Simulation summary

ωB97M-V/SMD//B3LYP-D4 with no outer waters predicts that ligand substitution in aqueous medium ([WO₂(OH)₂(H₂O)₂] + C₉H₇NO ⇄ [WO₂(C₉H₆NO)(OH)(H₂O)] + 2 H₂O) (ligand, in any protonation state: 8-hydroxyquinolinate) (remark: not checked against measurements, and ωB97M-V/SMD's mean absolute error on binding constants is 8.1 log units) has a decadic logarithm of K_eq at 25 °C of 7.2 and a Δ_rG⦵(25 °C) of -41.1 kJ mol⁻¹.